Computed values

formula; symmetry; functional; result
trirutile WCr2O6; -; r2SCAN+U; sizes of spin moments (with spin-orbit coupling, Cr) 2.40 μB
HgK2Br2F2; I4/mmm, #139; r2SCAN+rVV10; electron effective mass 0.51 m_e